Calculated properties

At the LDA level, Mo4S3Te5 [P3m1, trigonal] shows an atomic volume of 21 Å³ per atom. According to GGA-PBE, Ba2SnTiO6 [P4/mmm, tetragonal] has an atomic volume of 14 Å³ per atom. At the LDA level, Mg2AsI [R3m, rhombohedral] shows an atomic volume of 31 Å³ per atom. According to WC, TiNbO4 [I-4m2] (-0.8% uniaxial strain along [110]) has an atomic volume of 12 Å³ per atom.